P63/mmc Re(10-10) on P-4m2 InGaP2(001) [zincblende (100)] by r2SCAN+rVV10 → shortest nearest-neighbor distance across the interface 2.34 Å, interface dipole Δ 0.514 eV
ZnAl2Te4(100) on a GaSb(100) substrate by r2SCAN+rVV10 → shortest nearest-neighbor distance across the interface 2.60 Å
TiSi2(001) (Fddd) on a hexagonal CdS(0001)A substrate by r2SCAN+rVV10 → shortest nearest-neighbor distance across the interface 2.20 Å, interface dipole Δ -1.13 eV
Ag(110) on a Li2Se(110) substrate, fit 4 by r2SCAN+rVV10 → shortest nearest-neighbor distance across the interface 2.70 Å, interface dipole Δ 0.634 eV
Nb2AlC(0001) on a GeS(100) substrate by r2SCAN+rVV10 → shortest nearest-neighbor distance across the interface 2.46 Å, interface dipole Δ 0.947 eV
LuN(100) on a cubic C(100) substrate by r2SCAN+rVV10 → shortest nearest-neighbor distance across the interface 1.32 Å
Fm-3m ScSb(100) on Fm-3m SrO(100) by r2SCAN+rVV10 → shortest nearest-neighbor distance across the interface 1.92 Å, interface dipole Δ 2.16 eV
Hf5Si3(0001) on a Ge(111) substrate by r2SCAN+rVV10 → shortest nearest-neighbor distance across the interface 2.57 Å, interface dipole Δ -1.38 eV
Pm-3n W(100) on P42/nmc HfO2(001) by r2SCAN+rVV10 → shortest nearest-neighbor distance across the interface 1.98 Å, interface dipole Δ 0.740 eV
Pt(100) on a CeO2(111) substrate by r2SCAN+rVV10 → shortest nearest-neighbor distance across the interface 2.08 Å, interface dipole Δ 1.30 eV
TiNiSn(100) on a Sr2In2O5(100) substrate by r2SCAN+rVV10 → shortest nearest-neighbor distance across the interface 1.78 Å
Hf(10-11) on a cubic SrZrO3(110) substrate by r2SCAN+rVV10 → shortest nearest-neighbor distance across the interface 2.05 Å, interface dipole Δ 1.41 eV
RbF(100) on a Ge(100) substrate by r2SCAN+rVV10 → shortest nearest-neighbor distance across the interface 2.38 Å, interface dipole Δ -3.13 eV
Au(110) on an InGaP2(100) [zincblende (110)] substrate by r2SCAN+rVV10 → shortest nearest-neighbor distance across the interface 2.35 Å, interface dipole Δ 0.418 eV
P63/mmc C(0001) on Pnna GeAsSe(001) by r2SCAN+rVV10 → shortest nearest-neighbor distance across the interface 3.29 Å, interface dipole Δ -0.168 eV
fcc Co(111) on a La2O2Te(103) substrate by r2SCAN+rVV10 → shortest nearest-neighbor distance across the interface 1.97 Å, interface dipole Δ 2.25 eV
Pt(100) on a Hf2N2S(01-11) substrate, fit 3 by r2SCAN+rVV10 → shortest nearest-neighbor distance across the interface 1.99 Å, interface dipole Δ 1.20 eV
RuAl(110) on an AlAsO4(01-12) substrate by r2SCAN+rVV10 → shortest nearest-neighbor distance across the interface 1.92 Å, interface dipole Δ -1.22 eV
TaN(10-11) (P-6m2) on an AgInS2(110) substrate by r2SCAN+rVV10 → shortest nearest-neighbor distance across the interface 2.44 Å, interface dipole Δ -0.762 eV
TiN(100) on a Tl2BeF4(001) substrate by r2SCAN+rVV10 → shortest nearest-neighbor distance across the interface 2.14 Å, interface dipole Δ 0.147 eV
Fm-3m Pb(100) on Pnnm Bi2O2S(021) by r2SCAN+rVV10 → shortest nearest-neighbor distance across the interface 2.36 Å, interface dipole Δ 0.214 eV
Fm-3m Cu(111) on Fm-3m MnO(100) by r2SCAN+rVV10 → shortest nearest-neighbor distance across the interface 2.33 Å, interface dipole Δ 1.45 eV
I-4 Zr3Te(101) on P21/c Ag2SiS3(10-1) by r2SCAN+rVV10 → shortest nearest-neighbor distance across the interface 2.45 Å, interface dipole Δ -1.53 eV
TiN(100) on a Bi2Te2S(0001) substrate, fit 2 by r2SCAN+rVV10 → shortest nearest-neighbor distance across the interface 3.12 Å, interface dipole Δ -1.21 eV
YSb(100) on a KCl(100) substrate by r2SCAN+rVV10 → shortest nearest-neighbor distance across the interface 3.04 Å, interface dipole Δ 2.41 eV
Ag(100) on a LaOBr(001) substrate, fit 2 by r2SCAN+rVV10 → shortest nearest-neighbor distance across the interface 2.96 Å, interface dipole Δ 0.572 eV
Ir(110) on a rhombohedral CuAlO2(01-12) substrate by r2SCAN+rVV10 → shortest nearest-neighbor distance across the interface 2.13 Å, interface dipole Δ 0.873 eV
Ti(0001) on a SrO(100) substrate by r2SCAN+rVV10 → shortest nearest-neighbor distance across the interface 1.99 Å, interface dipole Δ 4.35 eV
Au(100) on a CaSe(100) substrate by r2SCAN+rVV10 → shortest nearest-neighbor distance across the interface 2.81 Å, interface dipole Δ 1.69 eV
FeNi3(111) on a GaPO4(0001) substrate by r2SCAN+rVV10 → shortest nearest-neighbor distance across the interface 1.92 Å, interface dipole Δ -1.06 eV
PdF4(100) on a SiO2(101) (P41212) substrate by r2SCAN+rVV10 → shortest nearest-neighbor distance across the interface 1.57 Å, interface dipole Δ -0.630 eV
Pt(111) on a NbO2(101) substrate by r2SCAN+rVV10 → shortest nearest-neighbor distance across the interface 2.06 Å, interface dipole Δ 2.28 eV